DFT results

HSE06+SOC gives the interface of In0.1875Al0.125Ga0.6875As with Al0.875Ga0.125As0.9375P0.0625 grown on GaAs(001) a ΔE_c (Al0.875Ga0.125As0.9375P0.0625 relative to In0.1875Al0.125Ga0.6875As) of 0.202 eV, a ΔE_v (In0.1875Al0.125Ga0.6875As relative to Al0.875Ga0.125As0.9375P0.0625) of 0.551 eV, a computed E_g(In0.1875Al0.125Ga0.6875As) of 1.23 eV and a computed E_g(Al0.875Ga0.125As0.9375P0.0625) of 1.98 eV.
HSE06+SOC gives the interface of InP with InP0.8125As0.1875 grown on InP(001) a ΔE_c (InP0.8125As0.1875 relative to InP) of -0.0827 eV, a ΔE_v (InP relative to InP0.8125As0.1875) of -0.135 eV, a computed E_g(InP) of 1.38 eV and a computed E_g(InP0.8125As0.1875) of 1.17 eV.
HSE06+SOC gives the interface of InAs with AlSb grown on AlAs0.25Sb0.75(001) a ΔE_c (AlSb relative to InAs) of 1.29 eV, a ΔE_v (InAs relative to AlSb) of -0.250 eV, a computed E_g(InAs) of 0.307 eV and a computed E_g(AlSb) of 1.34 eV. As measured, the interface of AlSb with InAs has a conduction band offset of 1.35 eV (AlSb's edge is the higher, InAs Gamma minimum to AlSb X minima) and a valence band offset of 0.18 eV (in size, film, strained InAs grown on AlSb, X-ray photoemission spectroscopy).
HSE06+SOC gives the interface of Ga0.75In0.25As with GaSb0.4375As0.5625 grown on GaSb0.4375As0.5625(001) a ΔE_c (GaSb0.4375As0.5625 relative to Ga0.75In0.25As) of 0.343 eV, a ΔE_v (Ga0.75In0.25As relative to GaSb0.4375As0.5625) of -0.274 eV, a computed E_g(Ga0.75In0.25As) of 0.689 eV and a computed E_g(GaSb0.4375As0.5625) of 0.758 eV.
HSE06+SOC gives the interface of In0.9375Al0.0625As0.6875Sb0.3125 with GaSb grown on GaSb(001) a ΔE_c (GaSb relative to In0.9375Al0.0625As0.6875Sb0.3125) of 0.738 eV, a ΔE_v (In0.9375Al0.0625As0.6875Sb0.3125 relative to GaSb) of -0.268 eV, a computed E_g(In0.9375Al0.0625As0.6875Sb0.3125) of 0.119 eV and a computed E_g(GaSb) of 0.589 eV.
HSE06+SOC gives the interface of GaAs with MgS grown on MgS(110) (remark: this method failed a lab check: barrier for electrons) a ΔE_c (MgS relative to GaAs) of 0.533 eV.
HSE06+SOC gives the interface of Cd0.8125Zn0.1875Se with Zn0.375Cd0.25Mg0.375Se0.875Te0.125 grown on InP(001) a ΔE_c (Zn0.375Cd0.25Mg0.375Se0.875Te0.125 relative to Cd0.8125Zn0.1875Se) of 0.626 eV, a ΔE_v (Cd0.8125Zn0.1875Se relative to Zn0.375Cd0.25Mg0.375Se0.875Te0.125) of -0.0114 eV, a computed E_g(Cd0.8125Zn0.1875Se) of 1.46 eV and a computed E_g(Zn0.375Cd0.25Mg0.375Se0.875Te0.125) of 2.07 eV.
HSE06+SOC predicts that In0.1875Al0.8125As/GaAs on GaAs(001) has a ΔE_c (GaAs relative to In0.1875Al0.8125As) of -0.142 eV, a ΔE_v (In0.1875Al0.8125As relative to GaAs) of -0.402 eV, a computed E_g(In0.1875Al0.8125As) of 1.85 eV and a computed E_g(GaAs) of 1.30 eV.
HSE06+SOC predicts that the interface of Cd0.875Zn0.125Se with Zn0.1875Cd0.1875Mg0.625S0.125Se0.875 grown on Zn0.25Cd0.75Se(001) has a ΔE_c (Zn0.1875Cd0.1875Mg0.625S0.125Se0.875 relative to Cd0.875Zn0.125Se) of 0.823 eV, a ΔE_v (Cd0.875Zn0.125Se relative to Zn0.1875Cd0.1875Mg0.625S0.125Se0.875) of 0.477 eV, a computed E_g(Cd0.875Zn0.125Se) of 1.44 eV and a computed E_g(Zn0.1875Cd0.1875Mg0.625S0.125Se0.875) of 2.74 eV.
HSE06+SOC gives Ge/Si0.34375Ge0.53125Sn0.125 on Ge(001) a ΔE_c (Si0.34375Ge0.53125Sn0.125 relative to Ge) of -0.000405 eV, a ΔE_v (Ge relative to Si0.34375Ge0.53125Sn0.125) of 0.102 eV, a computed E_g(Ge) of 0.716 eV and a computed E_g(Si0.34375Ge0.53125Sn0.125) of 0.817 eV.
HSE06+SOC gives the interface of Ga0.5In0.5As with In0.0625Al0.1875Ga0.75As0.375Sb0.625 grown on In0.25Al0.75As(001) a ΔE_c (In0.0625Al0.1875Ga0.75As0.375Sb0.625 relative to Ga0.5In0.5As) of 0.676 eV, a ΔE_v (Ga0.5In0.5As relative to In0.0625Al0.1875Ga0.75As0.375Sb0.625) of -0.509 eV, a computed E_g(Ga0.5In0.5As) of 0.727 eV and a computed E_g(In0.0625Al0.1875Ga0.75As0.375Sb0.625) of 0.893 eV.
HSE06+SOC predicts that Hg0.375Cd0.125Mg0.5Te/CdTe on CdTe(001) has a ΔE_c (CdTe relative to Hg0.375Cd0.125Mg0.5Te) of 0.0500 eV, a ΔE_v (Hg0.375Cd0.125Mg0.5Te relative to CdTe) of -0.0980 eV, a computed E_g(Hg0.375Cd0.125Mg0.5Te) of 1.31 eV and a computed E_g(CdTe) of 1.27 eV.
HSE06+SOC predicts that the interface of Ga0.5625In0.4375Sb with Al0.875In0.125Sb grown on Al0.25Ga0.75Sb(001) has a ΔE_c (Al0.875In0.125Sb relative to Ga0.5625In0.4375Sb) of 0.595 eV, a ΔE_v (Ga0.5625In0.4375Sb relative to Al0.875In0.125Sb) of 0.460 eV, a computed E_g(Ga0.5625In0.4375Sb) of 0.319 eV and a computed E_g(Al0.875In0.125Sb) of 1.37 eV.
HSE06+SOC predicts that In0.3125Al0.6875As0.6875P0.3125/InP on In0.75Al0.25As0.1875P0.8125(001) has a ΔE_c (InP relative to In0.3125Al0.6875As0.6875P0.3125) of -0.450 eV, a ΔE_v (In0.3125Al0.6875As0.6875P0.3125 relative to InP) of 0.00954 eV, a computed E_g(In0.3125Al0.6875As0.6875P0.3125) of 1.84 eV and a computed E_g(InP) of 1.40 eV.
a dielectric-dependent hybrid+SOC gives the interface of β-Ga1.25Al0.75O3 with β-Al0.75In0.5Ga0.75O3 grown on β-Ga2O3(010) a ΔE_c (β-Al0.75In0.5Ga0.75O3 relative to β-Ga1.25Al0.75O3) of -0.791 eV, a computed E_g(β-Ga1.25Al0.75O3) of 5.78 eV and a computed E_g(β-Al0.75In0.5Ga0.75O3) of 4.96 eV.
HSE06+SOC gives the interface of Al0.0625In0.9375Sb with InSb grown on InSb(001) a ΔE_c (InSb relative to Al0.0625In0.9375Sb) of -0.0664 eV, a ΔE_v (Al0.0625In0.9375Sb relative to InSb) of -0.0163 eV, a computed E_g(Al0.0625In0.9375Sb) of 0.160 eV and a computed E_g(InSb) of 0.0771 eV.